Computed values

Within r²SCAN, a (101)-oriented tetragonal Be2W surface (I4/mmm, tetragonal) is found to have a surface energy per unit area of 2.39 J/m^2. triclinic Cd3Li2GeTe3Se2S (P1, triclinic) was studied in r2SCAN+rVV10, where its V/N equals 27.0 Å³/atom.